* BaYLiAg (I4/mmm): WC (remark: doubtful: it includes the strain energy of another functional's geometry) ΔE_mix vs. P4/mmm BaYAg2 and P4/mmm BaYLi2 -25.76 meV atom⁻¹